First-principles data

compound, symmetry, functional, result
triclinic C16H13NO7Zn, #2, HSE06, computed least direct gap 3.66 eV; computed band gap with spin-orbit coupling 3.61 eV
benitoite-type BaTiSi3O9, -, HSE06, computed least direct gap 5.06 eV; computed band gap with spin-orbit coupling 5.04 eV
triclinic C21H12ClN3O, #2, r2SCAN+rVV10, computed least direct gap 2.37 eV
Ca2Sb2O5, Pnma, HSE06, computed least direct gap 2.96 eV; computed band gap with spin-orbit coupling 2.69 eV; computed least direct gap with spin-orbit coupling 2.96 eV
trigonal SrFeOsO6, #149, HSE06, computed least direct gap 0.80 eV
NZP-type CsHf2(PO4)3, -, HSE06, computed least direct gap 7.12 eV; computed band gap with spin-orbit coupling 7.08 eV; computed least direct gap with spin-orbit coupling 7.08 eV
monoclinic LiSrEuTeO6, #7, r2SCAN, computed least direct gap 0.52 eV; computed band gap with spin-orbit coupling 0.50 eV
triclinic AgRuCl4, #2, HSE06, computed least direct gap 1.64 eV